First-principles data

Q: What does DFT-PBEsol give for w-Al$_{0.67}$Sc$_{0.33}$N:Y with Y at 16.7% of cation sites ((0001) film at -2% biaxial strain, one quasi-random Al24Sc16Y8N48 cell, uniform polarization reversal through the layered hexagonal structure) (remark: not checked against measurements)?
A: The switching barrier is 224.3 meV per formula unit and the energy of the reversed state relative to the start, with the dopants left in place is -0.7 meV per formula unit.

Q: What does HSE06 on r2SCAN+rVV10 geometries give for vacancy-compensated Be-doped Pca2₁ HfO$_2$, Be on 3.12% of cation sites and vacancies on 1.56% of O sites ((111) film at -2% biaxial strain, one quasi-random Hf31BeO63 cell, uniform polarization reversal with oxygen crossing the cation planes, through Pbcm) (remark: not checked against measurements)?
A: The switching barrier is 170.3 meV per formula unit.

Q: What does DFT-PBEsol give for Hf$_{0.5}$Zr$_{0.5}$O$_2$:(Al,Ta) in the polar Pca2₁ phase, on 6.25% and 6.25% of cation sites respectively ((001) film at 0% biaxial strain, one quasi-random Hf14Zr14Al2Ta2O64 cell, uniform polarization reversal with oxygen crossing the cation planes, through Pbcm) (remark: not checked against measurements)?
A: The switching barrier is 149.7 meV per formula unit, the energy of the reversed state relative to the start, with the dopants left in place is 3.1 meV per formula unit and the spontaneous polarization (half the charge switched along c) is 73.6 μC/cm².

Task: estimate the HSE06 on r2SCAN+rVV10 geometries result for calcium- and hafnium-codoped wurtzite GaN, with 16.7% and 16.7% of cation sites occupied, respectively ((0001) film at 0% biaxial strain, one quasi-random Ga32Ca8Hf8N48 cell, uniform polarization reversal through the layered hexagonal structure) (remark: not checked against measurements).
Answer: switching barrier 349.1 meV per formula unit

Task: estimate the DFT-r2SCAN result for ZrO$_2$:(La,Mo) in the polar Pca2₁ phase, on 12.5% and 6.25% of cation sites respectively (stress-free, one quasi-random Zr26La4Mo2O64 cell, uniform polarization reversal with oxygen crossing the cation planes, through Pbcm) (remark: not checked against measurements).
Answer: switching barrier 157.3 meV per formula unit, energy of the reversed state relative to the start, with the dopants left in place -0.6 meV per formula unit and spontaneous polarization (half the charge switched along c) 77.0 μC/cm²

Task: estimate the DFT-r2SCAN result for vacancy-compensated Mg-doped Pca2₁ ZrO$_2$, Mg on 6.25% of cation sites and vacancies on 3.12% of O sites ((001) film at 0% biaxial strain, one quasi-random Zr30Mg2O62 cell, uniform polarization reversal through the tetragonal structure) (remark: not checked against measurements; the polar phase is strongly distorted; probably an upper bound).
Answer: switching barrier 19.6 meV per formula unit

Q: What does r2SCAN+rVV10 give for Hf$_{0.5}$Zr$_{0.5}$O$_2$:(Y,Mo) in the polar Pca2₁ phase, on 12.5% and 6.25% of cation sites respectively (stress-free, one quasi-random Hf13Zr13Y4Mo2O64 cell, uniform polarization reversal through the tetragonal structure) (remark: not checked against measurements; the tetragonal structure is distorted)?
A: The switching barrier is 26.2 meV per formula unit, the energy of the reversed state relative to the start, with the dopants left in place is 4.0 meV per formula unit and the spontaneous polarization (half the charge switched along c) is 48.2 μC/cm².

Task: estimate the DFT (LDA) result for w-ZnO:Ca with Ca at 25% of cation sites ((0001) film at -2% biaxial strain, one quasi-random Zn36Ca12O48 cell, uniform polarization reversal through the layered hexagonal structure) (remark: not checked against measurements).
Answer: switching barrier 206.7 meV per formula unit, energy of the reversed state relative to the start, with the dopants left in place 5.6 meV per formula unit and spontaneous polarization (half the charge switched along c) 84.0 μC/cm²

Task: estimate the DFT-r2SCAN result for polar orthorhombic (Pca21) HfO2 with Y on 6.25% of the cation sites and Nb on 6.25% of the cation sites ((001) film at -2% biaxial strain, one quasi-random Hf28Y2Nb2O64 cell, lowest unconstrained path found for polarization reversal in 32 formula units) (remark: not checked against measurements; the path passes a structure below both polar states).
Answer: switching barrier 31.7 meV per formula unit

Q: What does DFT-r2SCAN give for wurtzite AlN with Mg on 16.7% of the cation sites and Hf on 16.7% of the cation sites ((0001) film at +2% biaxial strain, one quasi-random Al32Mg8Hf8N48 cell, lowest unconstrained path found for polarization reversal in 48 formula units) (remark: not checked against measurements)?
A: The switching barrier is 52.4 meV per formula unit.

Q: What does HSE06 on r2SCAN+rVV10 geometries give for calcium- and zirconium-codoped wurtzite AlN, with 16.7% and 16.7% of cation sites occupied, respectively ((0001) film at +3% biaxial strain, one quasi-random Al32Ca8Zr8N48 cell, lowest unconstrained path found for polarization reversal in 48 formula units) (remark: not checked against measurements)?
A: The switching barrier is 33.8 meV per formula unit.

Task: estimate the DFT-r2SCAN result for vacancy-compensated La-doped Pca2₁ Hf$_{0.25}$Zr$_{0.75}$O$_2$, La on 6.25% of cation sites and vacancies on 1.56% of O sites (stress-free, one quasi-random Zr23Hf7La2O63 cell, lowest unconstrained path found for polarization reversal in 32 formula units) (remark: not checked against measurements).
Answer: switching barrier 32.7 meV per formula unit